crystal; symmetry; functional; calculated bandgap energy [eV]
C₂H₈Br₃CdN; P2₁/c; HSE; 4.67